hydroxylated monoclinic ZrO₂(1̄11) facet bearing 4.5 bridging OH groups per square nanometer, reaction O-H* + Mo(C6H6)2 → O-Mo(C6H6)(C6H6·H)*, 1.33 nm² cell by rev-vdW-DF2//r²SCAN+rVV10 (remark: r2SCAN+rVV10 missed its lab check on barriers; a lower path may exist; from a constrained structure, not a true saddle) → activation barrier (from the adsorbed state) 2.71 eV